* FeTlBr$_3$ (#62): r²SCAN+U+rVV10 thallium 6s occupation number per atom 1.9, occupied Tl 6s band centre relative to the VBM -3.56 eV, thallium 6p occupation number per atom 0.9, iron 3d occupation number per atom 6.2, occupied Fe 3d band centre relative to the VBM -3.68 eV, bromine 4p occupation number per atom 5.5
* PaSc$_2$Na$_2$Se$_6$ (#12): r²SCAN+rVV10 scandium 3d occupation number per atom 1.6, protactinium 6d occupation number per atom 2.5, protactinium 5f occupation number per atom 1.8, occupied Pa 5f band centre relative to the VBM -1.13 eV, selenium 4p occupation number per atom 4.7, occupied Se 4p band centre relative to the VBM -3.31 eV
* Ir$_2$V$_2$GeSi (#6): r2SCAN germanium 4p occupation number per atom 3.1, occupied Ge 4p band centre relative to the VBM -3.36 eV, silicon 3p occupation number per atom 3.0, occupied Si 3p band centre relative to the VBM -3.39 eV
* CsCu2Cl3 (Cmcm): r²SCAN+rVV10 cesium 5p occupation number per atom 6.0, occupied Cs 5p band centre relative to the VBM -8.29 eV, copper 3d occupation number per atom 9.9, occupied Cu 3d band centre relative to the VBM -0.94 eV, chlorine 3p occupation number per atom 5.6, occupied Cl 3p band centre relative to the VBM -4.28 eV
* Mg$_{14}$YLa (#187): r2SCAN lanthanum 5d occupation number per atom 3.7, lanthanum 5d band centre (filled states only, Fermi level at zero) -1.32 eV, lanthanum 4f occupation number per atom 0.1, lanthanum 4f band centre (filled states only, Fermi level at zero) -0.88 eV, yttrium 4d occupation number per atom 3.0, yttrium 4d band centre (filled states only, Fermi level at zero) -1.29 eV
* TcRb$_3$H$_8$ (#121): r2SCAN rubidium 4p occupation number per atom 6.0, occupied Rb 4p band centre relative to the VBM -11.89 eV, technetium 4d occupation number per atom 6.3, occupied Tc 4d band centre relative to the VBM -2.48 eV, hydrogen 1s occupation number per atom 1.3, occupied H 1s band centre relative to the VBM -3.31 eV
* NiBaSi$_3$ (#63): r2SCAN barium 5p occupation number per atom 5.9, barium 5p band centre (filled states only, Fermi level at zero) -13.06 eV, nickel 3d occupation number per atom 8.9, nickel 3d band centre (filled states only, Fermi level at zero) -2.32 eV, silicon 3p occupation number per atom 3.0, silicon 3p band centre (filled states only, Fermi level at zero) -3.50 eV
* CuPd$_{14}$Mo (#123): r2SCAN molybdenum 4d occupation number per atom 4.9, molybdenum 4d band centre (filled states only, Fermi level at zero) -3.31 eV, palladium 4d occupation number per atom 9.3, palladium 4d band centre (filled states only, Fermi level at zero) -2.73 eV, copper 3d occupation number per atom 9.8, copper 3d band centre (filled states only, Fermi level at zero) -2.08 eV
* PtNi$_8$Co$_6$ (#148): r2SCAN cobalt 3d occupation number per atom 7.7, cobalt 3d band centre (filled states only, Fermi level at zero) -2.92 eV, nickel 3d occupation number per atom 8.8, nickel 3d band centre (filled states only, Fermi level at zero) -2.38 eV, platinum 5d occupation number per atom 9.0, platinum 5d band centre (filled states only, Fermi level at zero) -4.46 eV
* BiRh$_2$Zr$_2$Sb (#6): r2SCAN bismuth 6p occupation number per atom 3.6, occupied Bi 6p band centre relative to the VBM -3.15 eV, antimony 5s occupation number per atom 1.5, occupied Sb 5s band centre relative to the VBM -9.97 eV, antimony 5p occupation number per atom 3.6, occupied Sb 5p band centre relative to the VBM -3.31 eV
* GeSi (P-3m1): r2SCAN germanium 4s occupation number per atom 1.3, occupied Ge 4s band centre relative to the VBM -9.57 eV, germanium 4p occupation number per atom 2.7, occupied Ge 4p band centre relative to the VBM -3.97 eV, silicon 3p occupation number per atom 2.8, occupied Si 3p band centre relative to the VBM -4.19 eV
* C$_7$H$_{15}$ClN$_2$O$_4$ (#1): r²SCAN+rVV10 carbon 2p occupation number per atom 2.9, occupied C 2p band centre relative to the VBM -4.91 eV, hydrogen 1s occupation number per atom 0.7, occupied H 1s band centre relative to the VBM -5.21 eV, oxygen 2p occupation number per atom 4.7, occupied O 2p band centre relative to the VBM -3.51 eV
* C12H18ClIrO (P-1): r²SCAN+rVV10 oxygen 2p occupation number per atom 4.5, occupied O 2p band centre relative to the VBM -6.34 eV, chlorine 3p occupation number per atom 5.5, occupied Cl 3p band centre relative to the VBM -2.10 eV
* K2MgBe2Se4 (C2/m): r2SCAN potassium 3p occupation number per atom 6.0, occupied K 3p band centre relative to the VBM -13.83 eV, selenium 4p occupation number per atom 4.9, occupied Se 4p band centre relative to the VBM -2.13 eV
* Ti2NbAu (P4/mmm): r2SCAN titanium 3d occupation number per atom 2.8, titanium 3d band centre (filled states only, Fermi level at zero) -1.39 eV, niobium 4d occupation number per atom 4.6, niobium 4d band centre (filled states only, Fermi level at zero) -1.36 eV, gold 5d occupation number per atom 9.4, gold 5d band centre (filled states only, Fermi level at zero) -5.59 eV
* Fe$_3$PuB$_4$O$_{12}$ (#5): r²SCAN+U iron 3d occupation number per atom 5.6, occupied Fe 3d band centre relative to the VBM -7.29 eV, plutonium 6d occupation number per atom 1.1, occupied Pu 6d band centre relative to the VBM -5.07 eV, plutonium 5f occupation number per atom 5.2, occupied Pu 5f band centre relative to the VBM -0.59 eV
* Ga$_{16}$Co$_7$Ti$_6$ (#139): r2SCAN titanium 3d occupation number per atom 3.0, titanium 3d band centre (filled states only, Fermi level at zero) -1.61 eV, cobalt 3d occupation number per atom 8.0, cobalt 3d band centre (filled states only, Fermi level at zero) -1.73 eV, gallium 4s occupation number per atom 1.0, gallium 4s band centre (filled states only, Fermi level at zero) -7.23 eV
* Rh$_5$VTi$_6$ (#65): r2SCAN titanium 3d occupation number per atom 2.8, titanium 3d band centre (filled states only, Fermi level at zero) -2.54 eV, vanadium 3d occupation number per atom 4.2, vanadium 3d band centre (filled states only, Fermi level at zero) -1.18 eV, rhodium 4d occupation number per atom 8.3, rhodium 4d band centre (filled states only, Fermi level at zero) -3.69 eV
* Pd5Sn7 (I4mm): r2SCAN palladium 4d occupation number per atom 9.3, palladium 4d band centre (filled states only, Fermi level at zero) -3.81 eV, tin 5s occupation number per atom 1.5, tin 5s band centre (filled states only, Fermi level at zero) -7.56 eV, tin 5p occupation number per atom 2.5, tin 5p band centre (filled states only, Fermi level at zero) -3.67 eV
* Rh$_3$YO$_6$ (#65): r2SCAN yttrium 4d occupation number per atom 1.1, yttrium 4d band centre (filled states only, Fermi level at zero) -4.71 eV, rhodium 4d occupation number per atom 7.3, rhodium 4d band centre (filled states only, Fermi level at zero) -2.47 eV, oxygen 2p occupation number per atom 4.9, oxygen 2p band centre (filled states only, Fermi level at zero) -4.45 eV
* Ga$_3$FeLa$_3$Ge$_2$ (#189): r2SCAN gallium 4s occupation number per atom 1.2, gallium 4s band centre (filled states only, Fermi level at zero) -6.17 eV, gallium 4p occupation number per atom 2.0, gallium 4p band centre (filled states only, Fermi level at zero) -2.76 eV, germanium 4s occupation number per atom 1.3, germanium 4s band centre (filled states only, Fermi level at zero) -8.11 eV
* Al$_2$Rh (#227): r2SCAN rhodium 4d occupation number per atom 8.5, rhodium 4d band centre (filled states only, Fermi level at zero) -3.25 eV, aluminum 3p occupation number per atom 2.1, aluminum 3p band centre (filled states only, Fermi level at zero) -4.17 eV
* CuRuY (#63): r2SCAN yttrium 4d occupation number per atom 2.1, yttrium 4d band centre (filled states only, Fermi level at zero) -2.28 eV, ruthenium 4d occupation number per atom 7.4, ruthenium 4d band centre (filled states only, Fermi level at zero) -2.28 eV, copper 3d occupation number per atom 9.6, copper 3d band centre (filled states only, Fermi level at zero) -3.40 eV
* AuPd$_5$Ba$_8$ (#82): r2SCAN barium 5p occupation number per atom 6.0, barium 5p band centre (filled states only, Fermi level at zero) -14.13 eV, palladium 4d occupation number per atom 9.7, palladium 4d band centre (filled states only, Fermi level at zero) -2.66 eV, gold 5d occupation number per atom 9.8, gold 5d band centre (filled states only, Fermi level at zero) -4.71 eV